Within the study of a defect in DD-RSH-CAM (on r2SCAN's structures), As on Se's site in Li3AlSe3 in P3m1 is found to have a DD-RSH-CAM donor transition level below the conduction band minimum of 2.07 eV, a defect acceptor level above the VBM (DD-RSH-CAM) of 0.79 eV and a deepest defect level from the nearest band edge (DD-RSH-CAM) of 0.79 eV.

Substitutional Ca on the Y site (Ca(Y)) in YBiCl6 in R-3 was studied in the study of a defect in DD-RSH-CAM (on r2SCAN+rVV10's structures), where its DD-RSH-CAM donor transition level below the conduction band minimum equals 4.50 eV, its defect acceptor level above the VBM (DD-RSH-CAM) equals 1.20 eV and its deepest defect level from the nearest band edge (DD-RSH-CAM) equals 1.20 eV.